compound, space group, system, functional, remark, result
SiO2 on Si3N4 (model 2), -, Si atom (bonded to 2 O at 1.61 to 1.65 Å and 2 N at 1.72 to 1.76 Å; 0.4 Å into the amorphous SiO2 from the interface) in a stack, HSE, one small model of the interface, ground-state IAO charge of Si 1.67 e
gas-phase dissociative ionization e⁻ + AsCl2(OEt) → AsCl2 + OEt⁺ (rearranged) + 2 e⁻, -, -, ωB97M-V//ωB97X-D3(BJ), not checked against measurements, minimum energy thermochemically required for the reaction at 0 K 9.40 eV
InGaZnO4 with an amorphous structure, -, "In atom (bonded to 6 O; 3.88 Å from the defect) at an O vacancy holding one H (charge +1; as H on metal; the missing O was bonded to 2 Ga and 1 Zn; nearest metals Ga at 1.8 Å, Zn at 1.8 Å, Ga at 2.9 Å, Zn at 3.8 Å and Ga at 3.9 Å)", r²SCAN, "not checked against measurements; a learned potential made the glass; without the cell's charged background, about 0.2 eV higher per unit of positive charge; with the core hole its sign may differ", "initial-state indium 1s core-electron binding energy minus its mean value in the film without defects -0.13 eV; In 1s binding energy shift without final-state effects, relative to the same atom in the absence of the defect 0.04 eV"
Co/Si-terminated CoSi(100) surface dosed with Co(acac)3 and then Si2H6 during thermal ALD of CoSi, -, "doses: 10 Pa for 2 s then 100 Pa for 10 s, with 5 s purges, acac: acetylacetonate", a mean-field microkinetic model on r2SCAN+rVV10//rev-vdW-DF2 (worse than guessing on published processes), "this model missed its lab check; the model has no sink for the precursor's carbon, so any that stays limits growth; the slab's lower magnetic state isn't used; no growth of CoSi, with solid SiC favoured; that may be false, as this functional puts deposition too far uphill", net growth per cycle of cobalt at a deposition temperature of 400 °C 0.00 atoms/nm²; net growth per cycle of silicon at a deposition temperature of 400 °C 0.00 atoms/nm²
gas-phase ion-pair formation e⁻ + ZnMePh → ZnPh⁺ + CH3⁻ + e⁻, -, -, B2GP-PLYP-D3(BJ)//ωB97X-D3(BJ), not checked against measurements, minimum energy thermochemically required for the reaction at 0 K 10.18 eV
amorphous Ga-Zn-O with Ga:Zn = 5:1, -, "13 non-hydroxyl O atoms (those within 4 Å of the defect) at interstitial H (charge +1; as a hydroxyl; nearest metals Ga at 2.4 Å, Zn at 2.4 Å, Ga at 2.6 Å, Ga at 3.1 Å and Ga at 3.2 Å)", r²SCAN, "not checked against measurements; a learned potential made the glass; without the cell's charged background, about 0.2 eV higher per unit of positive charge", average initial-state O 1s core-level binding energy shift relative to the same atoms in the defect-free structure 0.31 eV
Ni(iPr-dad)2 adsorbed on Ni/Si-terminated NiSi(111), -, "iPr-dad: 1,4-diisopropyl-1,4-diazabutadiene", detailed balance with unit sticking on rev-vdW-DF2, this method missed its lab check on binding energies, log₁₀ of the desorption rate coefficient in s⁻¹ at 200 °C 1.4; log₁₀ of the desorption rate coefficient in s⁻¹ at 300 °C 4.7; log₁₀ of the desorption rate coefficient in s⁻¹ at 400 °C 7.0
rock-salt strontium monoxide, -, -, LDA, this method missed its lab check, static dielectric constant (at 0 K) 18.5
"atomic F adsorbed on hydroxylated wurtzite ZnO(0001), with 5.6 bridging OH per nm²", -, coverage 0.92 per nm², r2SCAN+rVV10, "a self-trapped state could be lower; the gap nearly closes, so it's sensitive to the cell and method; the slab has an unscreened polarization field", "E_ads,nl (nonlocal dispersion part of the adsorption energy) -0.08 eV; change in vibrational zero-point energy (ZPE) due to adsorption 0.04 eV; highest harmonic wavenumber of the adsorbate 296 cm^-1"
mono-Cl-terminated Si(100)-(2×1) (one Cl bonded to each dimer atom), -, "etch step (*Si)2SiCl2 + Cl2(g) → (*Si)SiCl3 + *SiCl (Cl2 breaking the Si-Si back bond; once the site has reacted with 1 Cl2), 1.18 nm² cell", transition-state theory on ωB97M-V//r2SCAN+rVV10, r2SCAN+rVV10 missed its lab check on barriers; a lower path may exist; includes the strain of a crowded layer, "log10(rate/s⁻¹) per free site, from the gas at 1 Torr and 25 °C -7.1; log10(rate/s⁻¹) per free site, from the gas at 1 Torr and 250 °C -3.1; log10(rate/s⁻¹) per free site, from the gas at 1 Torr and 600 °C -0.8; log10 of the rate coefficient in s⁻¹ for crossing the activation barrier from the adsorbed state, 25 °C -0.5; log10 of the rate coefficient in s⁻¹ for crossing the activation barrier from the adsorbed state, 250 °C 4.7"
lone cobalt adatom on a pseudomorphic Cu monolayer film on Ru(0001), -, -, r2SCAN+rVV10, the added element's arrangement is assumed, energy change for site exchange with a surface atom -0.509 eV
a-InGaZnO (In:Ga:Zn = 3:2:1), -, "O atom (of a hydroxyl; neighbours Ga at 1.89 Å (which has 3 O), In at 2.13 Å (6 O); H at 1.008 Å; 1.01 Å from the defect) at an O vacancy holding two H (charge +2; as one H on metal and a hydroxyl; the missing O was bonded to 2 In, 1 Ga and 1 Zn; nearest metals Ga at 1.9 Å, Zn at 2.4 Å, In at 2.7 Å, In at 3.0 Å and In at 3.7 Å)", LAK on r2SCAN geometries, such values missed their lab check; a learned potential made the glass, C_Q (e²qQ/h) of ¹⁷O 5.13 MHz; quadrupolar asymmetry parameter ηQ 0.74
the reactant complex of the gas-phase oxidative addition Rh(C2H4)Cp + CH3OH → RhH(C2H4)(CH3O)Cp, -, singlet, r2SCAN-D4//ωB97X-D3(BJ), not checked against measurements, enthalpy relative to the separated reactants at 298 K -71.6 kJ/mol
gaseous Al(CH3)Br2, -, 10 Pa in 100 Pa of N2, unimolecular rate theory on CCSD(T)//PBE0-D3(BJ), the same calculation in ωB97M-V missed its lab check on main-group rates, "upper-limit log10 k_tot (k_tot in s⁻¹), single-step unimolecular dissociation, all channels, 100 °C -29.8; upper-limit log10 k_tot (k_tot in s⁻¹), single-step unimolecular dissociation, all channels, 200 °C -19.8; upper-limit log10 k_tot (k_tot in s⁻¹), single-step unimolecular dissociation, all channels, 300 °C -13.5; upper-limit log10 k_tot (k_tot in s⁻¹), single-step unimolecular dissociation, all channels, 400 °C -9.3; temperature at which the upper bound on the total single-step unimolecular decomposition rate constant reaches 0.01 s⁻¹ 710 °C"
"aqueous conversion of [Cu(NH3)(OH)(H2O)3]⁺ (square pyramidal, doublet) to [Cu(NH3)(OH)(H2O)4]⁺ (octahedral, doublet)", -, balanced by liquid water, ωB97M-V/SMD//B3LYP-D4 with 12 explicit outer waters and a learned potential's vibrations, not checked against measurements; unsure by about 10 kJ/mol; a structure keeps a stray imaginary mode, Gibbs energy change under standard-state conditions at 25 °C 9.0 kJ/mol
dissociation of adsorbed CF3C(O)2CHC(O)CF2O into adsorbed CF2C(O)CHC(CF3)(O)O and O on Cu(111), -, -, harmonic transition-state theory on rev-vdW-DF2, this method missed its lab check on barriers, "lg(k_fwd/s⁻¹) at 200 °C -3.2; lg(k_fwd/s⁻¹) at 300 °C -0.3; lg(k_fwd/s⁻¹) at 400 °C 1.7; log10 of the reverse rate constant in s⁻¹ at 300 °C, per site at unit coverages 9.3"
"cleavage of hydrogen from surface-bound CH3CH2CH2CH2, with CH3CH2CH2CH and H both staying adsorbed, on RuAl(100) terminated by aluminum", -, -, rev-vdW-DF2, this method missed its lab check, activation energy from the adsorbed reactant 1.85 eV
clean molybdenum (110) surface, -, "reaction MoCl5 → MoCl5* (between the inhibitors) at a full inhibitor layer of 1-octanethiol (bound by OctSH → C8H17S* + ½ H2; 5.9 per nm²), less one molecule per cell,, 1.54 nm² cell", optB88-vdW//r2SCAN+rVV10, "not checked against measurements; its electronic state is in doubt; the inhibitors move aside, over an unknown barrier; the reference layer relaxed to a lower form", E(adsorbed products) − E(separated reactants) -3.93 eV
amorphous Al2O3 with 7.2 OH per nm², -, "C atom (bonded to 3 H and N; one of 3 alike) of intact adsorbed NMe3, coverage 0.90 per nm²", HSE06 ΔSCF on r2SCAN+rVV10 geometries, "not checked against measurements; one small patch, and a learned potential made the glass; the surface is metastable, as it has a lower form", core-level C 1s binding-energy shift (relative to C bonded to 3 H and N in gaseous NMe3) -0.06 eV
Zr2Ga, I4/mcm, r2SCAN structure, GGA-PBEsol, -, ⟨vF⟩ 3.85 ×10⁵ m/s
an adlayer of SiCl on Ru/Si-terminated CsCl-type RuSi(110), -, 0.97 nm² cell, optB88-vdW//rev-vdW-DF2, not checked against measurements; at best metastable in rev-vdW-DF2, "integral formation energy per adsorbate at 8.2 nm⁻² coverage, vs. SiH4(g), HCl(g) and H2(g) -1.26 eV"
"one Ru atom on free-standing pristine monolayer 1H-MoS2, at 4% biaxial tension", -, at the transition state for passing through, r2SCAN+rVV10, -, energy penalty for distorting the sheet 5.19 eV
reaction of [Ti(OH)4(H2O)2] with C7H6O2 in water to give [Ti(C7H5O2)(OH)3(H2O)2] and H2O, -, "ligand, in any protonation state: benzoate", ωB97M-V/SMD//B3LYP-D4 with no outer waters, "not checked against measurements, and ωB97M-V/SMD's mean absolute error on binding constants is 8.1 log units", log10(Keq) at T = 25 °C 5.1; standard Gibbs free energy change for the reaction at 25 °C -28.9 kJ/mol
the gas-phase reaction As(OEt)3 → As(OEt)2 + OEt, -, -, a collision-limit estimate on PBE0-D3(BJ), not checked against measurements, log10 of the upper limit to the high-pressure-limit rate constant (s⁻¹) at 200 °C -13.2; log10 of the upper limit to the high-pressure-limit rate constant (s⁻¹) at 300 °C -7.3; log10 of the upper limit to the high-pressure-limit rate constant (s⁻¹) at 400 °C -3.1
Si-doped Ir(111)/bilayer graphene coincidence interface, -, "one solute atom per 0.83 nm², matched at 13:16 surface cells, rotated by 13.9°, graphene strained by -0.5% and -0.5%", rev-vdW-DF2, "the same calculation in r2SCAN missed its lab check; an idealized interface, with no sites tried inside the graphene", Rice-Wang strengthening energy per solute atom (negative if embrittling) with the solute on the graphene fracture surface 5.04 eV
wurtzite-type AlN with zinc substituted on 25% and silicon on 25% of the cation sites, -, "stress-free, one quasi-random Al24Zn12Si12N48 cell", HSE, -, basal-plane static dielectric constant at fixed strain 8.81; static dielectric tensor component ε33 at fixed strain 9.79
w-aluminium nitride, -, "Mg incorporated on the Al sublattice, charge 0, spin 1/2, about C3v symmetry, nucleus: Al with 4 N at 1.87 to 1.91 Å, 1.91 Å from the atom with the most spin, mean of 3 alike", HSE, -, ²⁷Al quadrupolar coupling constant 5.63 MHz; electric field gradient asymmetry parameter 0.47; Voronoi spin population of the atom -0.004 electrons; s-orbital spin population in the atom's PAW sphere -0.003 electrons; p-orbital spin population in the atom's PAW sphere -0.005 electrons; integrated d spin density inside the atomic PAW sphere 0.003 electrons
the gas-phase reaction Mo(CO)5 + SiH3OH → MoH(OSiH3)(CO)5, -, "second reactant: a molecular model of a lone silanol, in its smallest model; surface modeled: silica", transition-state theory with Eckart tunneling on ωB97M-V//ωB97X-D3(BJ), not checked against measurements, log10 of the ratio of reaction rate to collision rate at 100 °C in the high-pressure limit -15.9; log10 of the ratio of reaction rate to collision rate at 200 °C in the high-pressure limit -13.7; log10 of the ratio of reaction rate to collision rate at 300 °C in the high-pressure limit -12.2; log10 of the ratio of reaction rate to collision rate at 400 °C in the high-pressure limit -11.1
one extra Ca atom in carbon-doped silicon oxide (SiCOH) with a 1:3 methyl-to-Si ratio, -, "charge 0, mean over cells' lowest sites", HSE06 on r2SCAN geometries, not checked against measurements; the glass is a bond-switching model, solution energy (atomic Ca reference) -2.00 eV
gas-phase dissociative electron attachment e⁻ + SnEt2Cl → SnEt2 + Cl⁻, -, -, r2SCAN-D4//ωB97X-D3(BJ), not checked against measurements, minimum energy thermochemically required for the reaction at 0 K -0.29 eV
gaseous SnMeI, -, name: iodo(methyl)tin, ωB97X-D3(BJ), -, Hirshfeld charge on Sn 0.36 e; Hirshfeld (stockholder) charge of the coordinated methyl group -0.16 e; Hirshfeld charge on I -0.20 e
[Ru(C3H6NO2)(H2O)4]²⁺ in aqueous solution, -, "octahedral, doublet, ligand bound by 1 amine N and 1 carboxyl O; ligand, in any protonation state: L-alaninate", ωB97M-V/SMD//B3LYP-D4 with no outer waters, -, Wiberg bond index (WBI) for Ru–O(carboxyl) 0.57; Ru–N(amino) WBI 0.49; lowest Ru–OH2 Wiberg bond index 0.27; largest Wiberg index between ruthenium and any aqua ligand 0.39